Computed values

Mg5CdTe2SSe3 [Pmm2, #25] | PET-OMat-S (machine-learned potential) (remark: doubtful: the cell and its end members may not have kept one structure) | excess enthalpy over a mechanical mixture of Pmm2 Mg5CdS3Se3 and Pmm2 Mg5CdTe3Se3: 14.98 meV/atom
Mg5CdTeS2Se3 [Pmm2, #25] | vdW-DF2 | excess enthalpy over a mechanical mixture of Pmm2 Mg5CdS3Se3 and Pmm2 Mg5CdTe3Se3: 23.41 meV/atom